Calculations on Ni substituting for Pd (next to 2 Cr, 8 Pd and 2 Zn) in CrPd6Zn (space group Pmmm) (1 in 24) with DFT-r2SCAN (remark: doubtful) yield a M_tot per cell of 2.482 Bohr magnetons.
With DFT-HSE06, we obtain for rhombohedral SrCaNCl(112̄0) (space group R3m, no. 160) (3.7 Å film) a computed energy band gap of 1.67 eV.
With HSE06+D3(BJ), we obtain for P replacing O in triclinic H₄CdCN₂OCl₂ (space group P1̄, no. 2) (1 in 4) a computed highest occupied to lowest unoccupied eigenvalue gap of 2.206 eV, a M_tot per cell of 1 Bohr magnetons and a max. atomic spin moment m_s of 0.372 Bohr magnetons.
With MACE-MPA-0 (machine-learned potential), we obtain for Te replacing P (next to 1 Al and 3 In) in trigonal InAl₃P₂As₂ (space group P3m1, no. 156) (1 in 18) a substitutional energy of 0.44 eV.
Calculations on the (001) surface of CeTiGe (space group P4/nmm) (15.5 Å film) with DFT-PBEsol yield a surface energy σ of 0.80 J/m^2.
Calculations on Ba2IrPdIn4 (space group Amm2) with PET-MAD-S 1.6 (machine-learned potential) (remark: without LO-TO splitting) yield a highest Γ-point phonon frequency of 150 cm-1.
Calculations on Cu replacing Ni in orthorhombic NiP₂ (space group Pnnm, no. 58) (1 in 8) with DFT-r2SCAN yield a mean density of states in a window of roughly ±0.4 eV centred on E_F of 0.271 states/eV per atom.
Calculations on Cu replacing vanadium in tetragonal LaVO₄ (1 in 6) with DFT-r2SCAN yield a substitutional energy of 11.61 eV.
Calculations on trigonal CoPt₂Ni₉ (space group P3̄m1, no. 164) with MACE-MPA-0 (machine-learned potential) yield a Voigt–Reuss–Hill shear modulus of 95.16 GPa, a VRH-averaged elastic modulus E of 249.2 GPa, a largest normal-mode wavenumber at the simulation cell's Brillouin-zone center of 258.4 cm-1, an excess enthalpy over a mechanical mixture of Pm3̄m PtNi₃ and Pm3̄m CoNi₃ of 4.041 meV per atom, an isotropic Poisson ratio (VRH) of 0.309 and a longitudinal sound speed in the polycrystalline material of 5.490 km/s.
Calculations on tetragonal Ti₃Pd₅ (space group P4/mmm, no. 123) with TM yield a mean density of states in a window of roughly ±0.4 eV centred on E_F of 0.759 states/eV per atom.
With DFT-HSE06, we obtain for monoclinic LuO₂(010) (space group C2/m, no. 12) (7.1 Å film) a computed smallest direct gap of 3.878 eV.
Calculations on cubic Cs₂CeI₆(111) (space group Fm3̄m, no. 225) (6.8 Å film) with DFT-r2SCAN yield an ionization potential of 6.15 eV.